Calculated properties

DFT-PBEsol run on SrMgC4 (space group Cmmm) finished: heat of formation = 0.34 eV atom⁻¹
DFT-PBEsol run on BaCu2P4 (space group Fddd) finished: heat of formation = -0.31 eV atom⁻¹
DFT-PBEsol run on KSe₈ (space group #139) finished: heat of formation = -0.07 eV atom⁻¹
DFT-r2SCAN run on PtNi₂Si (space group #140) finished: heat of formation = -0.49 eV atom⁻¹
HSE06+D3(BJ) run on ReWS₃Se (space group #156) finished: heat of formation = -0.65 eV atom⁻¹
r2SCAN+D3(BJ) run on TiPt₂S₂Se₄ (space group #12) finished: heat of formation = -0.75 eV atom⁻¹
DFT-PBEsol run on Ca₂Au₃Si (space group #166) finished: heat of formation = -0.62 eV atom⁻¹
PET-OMat-S (machine-learned potential) run on MgCuNiAl (space group #216) finished: heat of formation = -0.30 eV atom⁻¹
DFT-r2SCAN run on Y2PtZn (space group P4/mmm) finished: heat of formation = -0.87 eV atom⁻¹
DFT-HSE06 run on TaRh₃ (space group #194) (remark: doubtful: it includes the strain energy of another functional's geometry) finished: heat of formation = -0.76 eV atom⁻¹
DFT-HSE06 run on YMo₅ (space group #123) finished: heat of formation = 0.23 eV atom⁻¹
PET-OMAD-S (machine-learned potential) run on Pb4SnS3Se2 (space group I4mm) finished: heat of formation = -0.52 eV atom⁻¹
DFT-r2SCAN run on SrAu₂O₄ (space group #88) finished: heat of formation = -1.25 eV atom⁻¹
DFT (LDA) run on Mg₄LaZn₃ (space group #123) finished: heat of formation = -0.13 eV atom⁻¹
DFT-r2SCAN run on Rb₂NaHgF₆ (space group #225) finished: heat of formation = -2.33 eV atom⁻¹
DFT-PBEsol run on Ba₂LuVO₆ (space group #225) finished: heat of formation = -3.06 eV atom⁻¹
DFT-PBEsol run on La₂Ir₃Ge (space group #166) finished: heat of formation = -0.73 eV atom⁻¹
r2SCAN+rVV10 run on MoNi₃ (space group #194) finished: heat of formation = 0.01 eV atom⁻¹
DFT-PBEsol run on Mg₃S₂Se (space group #71) finished: heat of formation = -1.41 eV atom⁻¹
DFT-HSE06 run on W₃Cr (space group #223) (remark: doubtful: it includes the strain energy of another functional's geometry) finished: heat of formation = 0.44 eV atom⁻¹
DFT-PBEsol run on YAg₂GaS₄ (space group #82) finished: heat of formation = -0.85 eV atom⁻¹
PET-OMat-S (machine-learned potential) run on Cu₆TaVTe₈ (space group #115) finished: heat of formation = -0.26 eV atom⁻¹
DFT-PBEsol run on ZrPdSi (space group P-6m2) finished: heat of formation = -0.95 eV atom⁻¹
SevenNet-l3i5 (machine-learned potential) run on Mo2Mn3Si (space group R-3m) finished: heat of formation = -0.23 eV atom⁻¹
DFT (LDA) run on Ge₇S₅Se₂ (space group #166) (remark: doubtful: it includes the strain energy of another functional's geometry) finished: heat of formation = -0.31 eV atom⁻¹
MS-PBEl run on Ga₂Al₂N₃As (space group #35) (remark: doubtful: it includes the strain energy of another functional's geometry) finished: heat of formation = -0.45 eV atom⁻¹
OFR2 run on Mg4TaNbN6 (space group Cm) finished: heat of formation = -1.20 eV atom⁻¹
SG4 run on Zr2ZnN (space group P63/mmc) finished: heat of formation = -1.04 eV atom⁻¹
DFT-PBEsol run on NbCu4 (space group I4/m) finished: heat of formation = 0.11 eV atom⁻¹
DFT (LDA) run on Rh₃Cu (space group #123) (remark: doubtful: it includes the strain energy of another functional's geometry) finished: heat of formation = 0.07 eV atom⁻¹
MS-PBEl run on Y2CuAu (space group Fm-3m) finished: heat of formation = -0.62 eV atom⁻¹
mBEEF run on TaGeSi (space group C2/c) (remark: doubtful: it includes the strain energy of another functional's geometry) finished: heat of formation = -0.23 eV atom⁻¹